Compound, Space group, Case, Method, Remark, Result
ordered Ga0.125Al0.875N, "Cm, #8", "interstitial Pd atom (Pd_i), ordered alloy, chemical potentials referenced to the elemental phases", HSE06, a lower state may be missing; a hybrid suits this metal reservoir poorly; not checked against measurements, "E_f(q = +3, EF = E_VBM) 3.11 eV; E_f(q = +2, EF = E_VBM) 3.36 eV; E_f(q = +1, EF = E_VBM) 4.71 eV; E_f(q = -1, EF = E_VBM) 11.32 eV; E_f(q = -2, EF = E_VBM) 16.13 eV"
rutile SnO2, P42/mnm, "Co on Sn's site, charge 0, spin 1/2, about D2h symmetry, nucleus: Co with 6 O at 1.91 to 1.93 Å, part of the defect and with the most spin", r²SCAN on HSE06 geometries, not checked against measurements, e²Qq/h (⁵⁹Co) -113 MHz
single Nb atom adsorbed on the H-passivated Si(100)-2×1 surface with one H per dimer atom, -, reacted surface configurations included, r²SCAN+rVV10, "this method missed its lab check; an atom lies within the surface; it reacts with the surface, and a lower structure may well be missing", energy released on adsorbing a free atom from vacuum (positive if exothermic) 4.08 eV
amorphous oxide with a metal composition of In:Ga:Zn = 2:1:2, -, "O atom (bonded to 2 In and 1 Ga; 3.64 Å from the defect) at an O vacancy (charge 0; the missing O was bonded to 1 In, 1 Ga and 1 Zn; nearest metals Ga at 1.7 Å, Zn at 1.8 Å, Zn at 2.6 Å, In at 2.9 Å and Ga at 3.7 Å)", r2SCAN, such values missed their lab check; a learned potential made the glass, C_Q (e²qQ/h) of ¹⁷O 5.75 MHz; electric field gradient asymmetry parameter 0.29
O interstitial near the SiO2/Si(001) interface (model 3), -, "0.1 Å deep in the Si from interface 1, bonds to 2 Si at charge 0 vs. 2 Si at charge -2", HSE06, one site in one model; one charge is only metastable; its rebonding leaves an atom further out short of a bond; this method missed its lab check, (0/-2) charge transition level above the VBM of amorphous SiO2 5.88 eV; energy from the 0/-2 transition level up to the amorphous SiO2 CBM 1.59 eV
amorphous indium-zinc oxide (5:1 In:Zn), -, "O atom (bonded to 3 In; 3.68 Å from the defect) at an O vacancy with one H 3.4 Å away (charge -1; as H on metal; the missing O was bonded to 3 In and 1 Zn; the metals nearest to the vacant site are In at 1.7 Å, In at 2.0 Å, In at 2.4 Å, In at 2.5 Å and Zn at 3.7 Å)", r2SCAN, "such values missed their lab check; a learned potential made the glass; the structure isn't a minimum in HSE06; it may ionize in a larger cell; metals trap two of the electrons, and in HSE06 such forms are almost never as stable as charge +1", C_Q (e²qQ/h) of ¹⁷O 5.24 MHz; electric field gradient asymmetry parameter 0.16
(0001)-oriented α-Al2O3 with a hydroxylated surface (15.3 bridging OH sites/nm²), -, "band of the Ru-C stretch of CH bonded to two C and Ru (mixed with the skeletal bend at CH bonded to two C and Ru; the lower in wavenumber of 2 such; one mode per cell) at the reacting site after the step Ru(chd)(CO)3 → Ru(chd)(CO)2* + CO (chd = 1,3-cyclohexadiene), simulation cell of 1.4 nm²", r²SCAN+rVV10, such values missed their lab check in r2SCAN+rVV10; the product may have lower forms, ν̃_harm 383 cm^-1; harmonic vibrational frequency upon H-to-D isotopic substitution 352 cm^-1
bare Ir(111), -, "band of the Ir-H stretch of IrH bonded to 9 Ir (one mode per cell) at the reacting site before the step Cl* + H* → HCl (earlier: HCl dissociates at a bond to H), 1.0 nm² cell", r²SCAN+rVV10, such values missed their lab check in r2SCAN+rVV10, ν̃_harm 2192 cm^-1; 0→1 transition wavenumber (Morse oscillator estimate) 2108 cm^-1; harmonic vibrational frequency upon H-to-D isotopic substitution 1554 cm^-1
grain boundary diffusion of Ar along the Σ5 (310)[001] symmetric tilt grain boundary in fcc Rh, -, -, PBEsol, the same calculation in r2SCAN missed its lab check, segregation energy relative to the most stable site in bulk Rh (negative = favourable) -2.00 eV
amorphous gallium-zinc oxide (1:1 Ga:Zn), -, "O atom (bonded to 2 Ga and 1 Zn; 2.68 Å from the defect) at an O vacancy (charge 0; the missing O was bonded to 2 Ga and 1 Zn; nearest metals Ga at 1.5 Å, Ga at 1.7 Å, Ga at 3.5 Å, Ga at 3.6 Å and Zn at 3.6 Å)", r2SCAN, such values missed their lab check; a learned potential made the glass; includes a lasting rearrangement of the glass, C_Q (e²qQ/h) of ¹⁷O 5.03 MHz; electric field gradient asymmetry parameter 0.18
bare Ti(0001), -, "ordered monolayer of the amine C6H7N (R-NH2 → RNH2*, R = phenyl), 4.49 molecules per nm², 2 per cell", rev-vdW-DF2, "this kind of calculation missed its lab check; r2SCAN+rVV10's magnetism here may be an artefact; such changes were mostly too negative; not every molecule is bonded to the surface; a ring has leant over, and binds through its carbons; without spin, though the layer may be magnetic", work function difference (coated minus uncoated) -1.80 eV
(CH3)2NNH2 adsorbed on Co(0001), -, -, rev-vdW-DF2, this method missed its lab check on binding energies, Gibbs adsorption energy within the harmonic approximation at 200 °C and 10 Pa 0.05 eV; Gibbs adsorption energy within the harmonic approximation at 300 °C and 10 Pa 0.32 eV; Gibbs adsorption energy within the harmonic approximation at 400 °C and 10 Pa 0.58 eV
wurtzite AlN, "P63mc, #186", "Al-site Ta (TaAl), charge 0, spin 1, about C3v symmetry, nucleus: Al with 4 N at 1.86 to 1.90 Å, 3.19 Å from the atom with the most spin, mean of 6 alike", HSE06, the isotropic part lacks core polarization, ²⁷Al isotropic hyperfine coupling constant 9.30 MHz; ²⁷Al anisotropic hyperfine constant b (A∥ = a + 2b) 0.75 MHz
one F atom replacing one O atom in a-InGaZnO4 cooled at a rate of 270 K ps⁻¹, -, "site: O, original coordination: 2 Zn (1.87, 1.98 Å) + 2 In (2.08, 2.22 Å), Fermi level: CBM, reference states: ½F2 and ½O2", HSE06, a learned potential made the glass; not checked against measurements; one site in one model, "E_form, charge state +1 -1.14 eV"
the gas-phase reaction Ti(NEtMe)(OMe)3 → Ti(OMe)3 + NEtMe, -, -, a collision-limit estimate on CCSD(T)//PBE0-D3(BJ), not checked against measurements, upper-limit estimate of log10(k∞ / s⁻¹) at T = 200 °C -13.1; upper-limit estimate of log10(k∞ / s⁻¹) at T = 300 °C -7.3; upper-limit estimate of log10(k∞ / s⁻¹) at T = 400 °C -3.2
clean Pt(111) surface, -, "Xe atom (bonded to Pt of the surface) of reacted XeF2 (split into Xe (on Pt) and 2 × F (on Pt)), surface coverage 0.94 nm⁻²", RPBE ΔSCF on r²SCAN+rVV10 geometries, "its lab check passed, but had no case like this; other products may be lower", BE(Xe 3d5/2) relative to the Fermi edge with single-line experimental calibration 668.82 eV
"isolated (0001)-oriented La2O3 film with 4 cation layers, taken from the hexagonal P-3m1 structure", -, "Miller indices referred to a 3.9 × 3.9 × 6.1 Å cell, 2×2 surface cell, 3 HF adsorbed per 53 Å² cell on each surface", LDA on r²SCAN+rVV10 geometries, "not checked against measurements; the film left that phase as it relaxed, and what it became depends on the search; the phase may yet survive in DFT; sensitive to the arrangement of H", abs(E_vac(top face) − E_vac(bottom face)) 0.00 eV
amorphous oxide with a metal composition of In:Ga:Zn = 5:1:3, -, "O atom (bonded to 3 In and 1 Zn; 2.51 Å from the defect) at an O vacancy holding one H (charge +1; as H on metal; the missing O was bonded to 3 In and 1 Zn; nearest metals Zn at 1.9 Å, In at 2.1 Å, In at 2.2 Å, In at 2.8 Å and Zn at 3.0 Å)", r2SCAN, "not checked against measurements; a learned potential made the glass; without the cell's charged background, about 0.2 eV higher per unit of positive charge; with the core hole its sign may differ", initial-state chemical shift of the O 1s binding energy from its mean in the defect-free film 0.60 eV; initial-state O 1s core-level shift (CLS) from the same atom's binding energy in the pristine structure 0.13 eV
α-Ga2O3, "R-3c, #167", "Ga-site Ni (NiGa), charge state -1, 2 unpaired electrons, free-carrier scattering neglected, defect concentration 1 × 10²⁰ cm⁻³, directionally averaged", PBEsol (partly with r²SCAN force constants) + T-matrix and Boltzmann transport, the same calculation in r2SCAN missed its lab check on dopants that give free carriers; the defect's scattering is probably a little low; leaves out scattering by the defect's spin or reorientation, decrease in the lattice contribution to the thermal conductivity at 300 K 1.9 %; additional thermal resistivity at 300 K 1.3 m K/kW
"HfO2 (monoclinic, (001) orientation) on SiO2 (amorphous)", -, O atom (bonded to 2 Hf at 1.91 to 1.95 Å with an angle of 141°; 5.1 Å from the defect's centre; 1.0 Å into the monoclinic HfO2 from the interface) at interstitial H (charge -1; 4.2 Å into the monoclinic HfO2 from the interface) in a stack, HSE06 ΔSCF, atoms' shifts narrowly missed their lab check; one small model of the interface, "ΔBE (O 1s, same atom, with defect minus without) -0.28 eV"
amorphous oxide with a metal composition of In:Ga:Zn = 3:2:1, -, "H atom (neighbours In at 1.89 Å (which has 4 O), In at 2.06 Å (5 O), In at 2.20 Å (5 O); nearest O at 2.48 and 2.66 Å) at an O vacancy holding one H (charge 0; as H on metal; the missing O was bonded to 4 In; nearest metals In at 2.1 Å, In at 2.1 Å, In at 2.1 Å, In at 2.6 Å and In at 2.9 Å)", HSE06 on r²SCAN geometries, a learned potential made the glass; it may ionize in a larger cell; this form is never the stable one in HSE06, s-channel spin population in the atom's projector augmented-wave sphere 0.005 electrons
ceria (CeO2), -, lead-on-cerium substitution, HSE06, -, "nearest-neighbour Pb–O distance, charge state 0 2.31 Å; off-center displacement of Pb (charge state 0) 0.00 Å; nearest-neighbour Pb–O distance, charge state -2 2.53 Å; off-center displacement of Pb (charge state -2) 0.00 Å"
amorphous Zr2Al2O7 network, -, "reaction Zr-O + HCl → Zr-Cl + H-O of one molecule with one Zr-O bond, a single bond of length 2.06 Å selected for low TS energy, target Zr bound to 7 O, departing O bound to 1 Al plus 2 Zr at 101° and 137° from the bond", r²SCAN+rVV10, this method missed its lab check on reaction energies; a learned potential made the glass; other bonds change too; the search is unsure in glasses with a metal; the molecule falls apart with no barrier; the attacked bond doesn't fully break, "reaction free energy (25 °C, 1 bar of each gas) 0.47 eV; reaction free energy (400 °C, 1 bar of each gas) 1.08 eV; reaction free energy (900 °C, 1 bar of each gas) 1.88 eV"
H3PO4-aided aqueous reaction of water with the SiCN model cluster Si(OH)3-NHSi(CH3)3 that breaks the Si–N bond, -, "1 M etchant, 3 more waters treated explicitly, associative channel", ωB97M-V/SMD//B3LYP-D4, this method missed its lab check, "E_elec(RC) rel. to isolated reactants -75.7 kJ mol⁻¹; TS1 electronic energy relative to the free reactants (Si-O bond forms) -52.3 kJ mol⁻¹; electronic energy of formation of the first intermediate (adduct) from the isolated reactants -63.2 kJ mol⁻¹; TS2 electronic energy (H transfer, vs. free reactants) -58.3 kJ mol⁻¹; electronic energy change on forming the second intermediate (an adduct) from the isolated reactants -63.1 kJ mol⁻¹; ΔE(TS3, Si–N cleavage) relative to isolated reactants -43.3 kJ mol⁻¹"